Simulation summary

- β-silicon nitride, substitutional Ti impurity at the Si site: G0W0 from r2SCAN + r2SCAN relaxation energies (remark: less sure for a partly filled d or f shell; the carriers may be the host's own; a charge may not be stable; the host's gap may be too narrow; not converged with the cell's size; not checked against measurements) (2-/-) CTL above the VBM 5.75 eV
- aqueous-phase [TiO(H2PO4)(H2O)4]+, distorted octahedral, singlet, ligand bound by 1 phosphoryl O, protonated at phosphoryl O ×2; ligand, in any protonation state: phosphate: ωB97M-V/SMD//B3LYP-D4 with no outer waters IAO charge on Ti 1.44 e, sum of IAO partial charges over the atoms of the H2PO4 ligand -0.64 e, mean IAO partial charge on the H₂O ligands 0.19 e, q_IAO(O_oxo) -0.57 e, IAO charge on the most positive H 0.456 e
- Y3Ge4 in Cmcm, no. 63, r²SCAN geometry, a < b < c setting: r2SCAN + SOC + Boltzmann transport with a constant mean free path (remark: the same calculation in r2SCAN missed its lab check) 1/(e·abs(mean RH)) at 295 K 0.906 ×10²² cm⁻³, 295 K Hall mobility per nm of MFP 2.35 cm²/(V s)
- AlH2Br adsorbed on an aluminum-terminated γ-TiAl(110) slab: optB88-vdW//rev-vdW-DF2 (remark: the same calculation in rev-vdW-DF2 missed its lab check on binding energies; a bond is so stretched that an adsorbate may be little more than its pieces) G_ads (harmonic), 10 Pa, 200 °C -0.77 eV, G_ads (harmonic), 10 Pa, 300 °C -0.51 eV, G_ads (harmonic), 10 Pa, 400 °C -0.24 eV
- 2H-tungsten diselenide, missing W atom complexed with a substitutional O impurity at the Se site, 2H polytype, at the measured lattice, charge 0, Cs symmetry, atom: the defect's O, with 2 W as neighbours: DFT (r2SCAN) (remark: the ground state's spin is unsure) bond angle θ(W-O-W) 99 °
- neutral B atom interacting with a neutral N atom in vacuum, lowest state identified, spin-unrestricted SCF: scalar-relativistic Hartree-Fock (remark: unlike r2SCAN's) net number of unpaired spins at a separation of 0.15 Å 2
- low-density a-InGaZnO4 model with ρ = 4.75 g·cm⁻³, O atom (bonded to 2 In and 1 Ga; 3.63 Å from the defect) at an O vacancy (charge +2; the missing O was bonded to 2 In and 1 Zn; nearest metals In at 2.5 Å, Zn at 2.6 Å, In at 2.7 Å, Ga at 3.3 Å and Ga at 3.6 Å): LAK on r2SCAN geometries (remark: such values missed their lab check; a learned potential made the glass; the structure isn't a minimum in HSE06; includes a lasting rearrangement of the glass) ¹⁷O C_Q -5.43 MHz
- thermal-mode ALD Ru on Ru(0001) (precursor: Ru(tmm)(CO)3, tmm = trimethylenemethane, co-reactant: CH3OH), doses: 10 Pa for 2 s then 100 Pa for 10 s, with 5 s purges, tmm: trimethylenemethane: a mean-field microkinetic model on rev-vdW-DF2 (worse than guessing on published processes) (remark: this model missed its lab check; the model has no sink for the precursor's carbon, so any that stays limits growth; unlimited, CVD-like growth from an endless supply of gas, with solid C favoured; the precursor alone deposits more if its residues can form a compound) net per-cycle Ru growth at 400 °C 0.38 atoms/nm²
- gaseous LaCl2(NCO), name: dichloro(isocyanato)lanthanum: binary-encounter-Bethe (BEB) theory on Hartree-Fock orbitals with an ωB97M-V threshold (remark: not checked against measurements; Hartree-Fock's electronic state may differ from DFT's) total ionization cross section at an incident electron energy of 12 eV 0.142 Å², total ionization cross section at an incident electron energy of 15 eV 1.99 Å², total ionization cross section at an incident electron energy of 20 eV 5.31 Å², total ionization cross section at an incident electron energy of 30 eV 9.80 Å², total ionization cross section at an incident electron energy of 50 eV 13.8 Å², total ionization cross section at an incident electron energy of 70 eV 14.8 Å²
- a bilayer of α-In2Se3 (fourfold side down) midway between AbBcA BaAcB and AbBcA CbBaC stacking, sites lettered from the bottom, anions in capitals: optB86b-vdW (remark: not checked against measurements; rough, as the gap is nearly or fully closed; a layer's own planes slip at some shifts, so it may keep its form only by symmetry) change in electrostatic potential from the bottom vacuum to the top vacuum -1915.3 mV
- AlH3⁻ + H2O channel of dissociative attachment to AlH3(OH2) in the gas phase: ωB97M-V//ωB97X-D3(BJ) (remark: not checked against measurements) Eth (thermochemical, 0 K) 0.50 eV
- clean (111) surface of copper in comparison with amorphous SiO2 bearing 4.1 OH per square nanometer, initial uptake of isopropoxodimethylaluminium after the inhibitor (dimethylamino)trimethylsilane (100 Pa; a full layer wherever it stays), partial pressure of the precursor: 10 Pa: transition-state theory on rev-vdW-DF2//r2SCAN+rVV10 (no better than guessing on published processes) (remark: this method missed its lab check on sticking probabilities; first steps on ideal surfaces, not a film's selectivity; one patch of a glass that a learned potential made; the limits are for a further step that takes 1 s or no time; the reference surface relaxed to a lower form; the slab has a lower form; this approach missed its lab check on selectivity; uptake on Cu(111) may be too high; uptake on SiO2 is rough) lower limit of log10 r_uptake(Cu(111)) − log10 r_uptake(SiO2) at 250 °C 10.6, upper limit of the log10 uptake-rate ratio Cu(111)/SiO2 at 250 °C 11.8
- aqueous SiH2(OH)-GeH3 + HF reaction (Si–Ge cleavage, SiGe cluster model), 3 additional explicit H₂O, etchant at 1 mol L⁻¹, associative reaction path: ωB97M-V/C-PCM//B3LYP-D4 (remark: this method missed its lab check; in ωB97M-V/SMD it lies below a neighboring minimum, so is no barrier from that side) free energy of TS1 with respect to the isolated reactants at 25 °C (Si–F formation with 2 H transfers) 60.9 kJ mol⁻¹, ΔG‡ of TS3 (step with 2 H transfers) with respect to the separated reactants at 25 °C 55.6 kJ mol⁻¹
- interstitial H in amorphous In-Ga-Zn oxide (In:Ga:Zn = 1:1:4), charge +1, as a hydroxyl whose O is bonded to Zn at 2.00 Å, Zn at 2.03 Å, Zn at 2.08 Å, with the next O 1.64 Å from H: DFT (r2SCAN) (remark: a learned potential made the glass; this method's wavenumbers just missed their lab check) O-H stretching frequency in the harmonic approximation 2967 cm-1, r(O–H) 1.002 Å, net atomic charge of H from Bader analysis 0.62 e
- the gas-phase dissociation SnMe3I → SnMe2I + CH3: PBE0-D3(BJ)//ωB97X-D3(BJ) (remark: not checked against measurements) D_0 2.80 eV
- aqueous reaction with reactants Br2 and Ga(OH)2(AsH2)(H2O) and products AsH2Br and GaBr(OH)2(H2O), pure water as a continuum only, non-dissociated solutes at 1 mol/L: DLPNO-CCSD(T)/CBS//B3LYP-D4 plus ωB97M-V/SMD solvation (remark: checked against only a few measurements) reaction free energy at 25 °C -214.7 kJ mol⁻¹